Calculated properties

HSEsol, of the electrons alone, at long wavelengths run on tetragonal Mg2TaCu3As4 in P-42m finished: linear birefringence = 0.172, refraction index = 2.999
HSE06 with spin-orbit coupling where it matters, at 300 K run on tetragonal Ag4MoO4 in I-4, carriers: holes finished: hole density-of-states effective mass (HSE06) = 0.62 m0
r2SCAN run on Cu6Sn4Si6P12S in I-43m finished: bulk elastic modulus = 81 GPa
r2SCAN run on hexagonal Mg2BC in P6_3/mmc, spin-orbit: if heavy finished: line resistivity at 8 nm linewidth and 300 K (square cross-section, r2SCAN with any spin-orbit coupling correction) = 17.0 uOhm cm
AMSET without the carriers' screening of phonons (r2SCAN's bands fitted to HSE06's, with spin-orbit coupling) run on orthorhombic LiGa6Si in Cmce, temperature: 900, bands: hse06, carriers: holes, doping: 19 finished: p-type carrier mobility at 900 K computed with AMSET = 36 cm²/Vs, second-best-axis μp at 900 K computed with AMSET = 42 cm²/Vs, polar optical phonon (POP) fraction of intrinsic hole scattering at 900 K = 93 %, Fröhlich scattering rate for holes in the pristine material at 900 K = 90.0 per ps, hole drift mobility μ computed using AMSET at a carrier density of 10¹⁹ cm⁻³ and 900 K = 33 cm²/Vs, p-type conductivity at p = 10¹⁹ cm⁻³ and 900 K (AMSET) = 53 S/cm
r2SCAN run on Sr4NiCu3 in P-6m2 finished: mass per unit volume = 4.07 g/cm^3, energy relative to competing phases = 12 meV atom⁻¹, cohesive energy (E_coh) = 2.99 eV/atom, Fermi-level density of states = 0.65 per eV per atom
r2SCAN+U run on V2Mo2O11 in C2/m finished: optical permittivity ε_opt = 5.70, min. optical phonon freq. = -157 1/cm, highest zone-centre vibrational frequency including the LO shift = 1076 1/cm, maximum refractive index n over all polarization directions = 2.59, max. principal BEC of Mo = 11.51 e
r2SCAN run on cubic LiPd3H4(221) surface in Pm-3m finished: surface formation energy = 0.9 J/m2
a calculation of effective masses (r2SCAN on HSE06's structure, without spin-orbit coupling) run on orthorhombic Li2InGeO3N in Pmn2_1 finished: m*_DOS,e = 0.31 m0, DOS effective mass md* for holes = 6.39 m0, ⟨mh*⟩ = 3.95 m0, minimum CB to CB+1 separation ΔE_min around the CBM = 2.02 eV, lightest principal electron mass = 0.28 m0, largest principal value of the conduction-band effective mass tensor = 0.40 m0
r2SCAN+rVV10 run on orthorhombic Sb2Se2S(301) surface in Pnma finished: surface formation energy = 0.2 J/m2
PBEsol run on tetragonal Na2Au2Zn in I4/mmm finished: magnetic moment = 0.0 μB per atom
G0W0 from r2SCAN, with spin-orbit coupling where it matters, averaged at 300 K, over all directions run on Na2BiNbO6 in P21/c, start: r²SCAN, carriers: electrons finished: average electron effective mass (G0W0) = 0.40 m0
r2SCAN run on La2Si2As2P3H in P21, (102) surface finished: ionization potential (IP) = 4.4 eV
r2SCAN run on rhombohedral Na2Nd2TbTe2Se3 in R3m finished: bulk elastic modulus = 41 GPa
r2SCAN+rVV10 run on orthorhombic Rb2Li2Mg3H5F5 in Immm finished: shear modulus μ = 40 GPa, Young's modulus E = 96 GPa
r2SCAN+rVV10 run on orthorhombic Li6MoNiAs4 in I222 finished: heat of formation = -0.6 eV/atom
AMSET without the carriers' screening of phonons (r2SCAN's bands fitted to HSE06's, with spin-orbit coupling) run on CdSiSb2 in I-42d, temperature: 600, bands: hse06, carriers: electrons, doping: 19 finished: Fröhlich scattering rate for electrons in the pristine material at 600 K = 8.5 per ps, Seebeck coefficient calculated with AMSET at 600 K and an electron concentration of 10¹⁹ cm⁻³ = -169 μV K⁻¹
r2SCAN run on half-Heusler TiPdSb finished: Fermi velocity vF = 1.26 10⁵ m/s
r2SCAN+rVV10, for the best-conducting or the mean polarisation run on tetragonal Sr2LaY2Se4I2 in I4mm finished: first plasmon energy Ep (best-conducting or mean polarisation) = 1.89 eV
TASK run on Ga3AlTeSe3 in P3m1 finished: computed offset of the lowest direct gap above the band gap from the TASK meta-GGA = 0.00 eV
r2SCAN+rVV10 run on orthorhombic NdAsSe in Imm2 finished: bulk elastic modulus = 76 GPa
r2SCAN run on tetragonal Sc2Ni2GeTe in I-42d finished: bulk elastic modulus = 112 GPa
HSE06, on the structure from r2SCAN+U run on double perovskite bismuth nickel manganese oxide in P2_1/c finished: high-frequency dielectric constant (HSE06) = 7.32
r2SCAN run on Zr2TaNb6Pb in P4/mmm, no spin finished: heat of formation = 0.0 eV/atom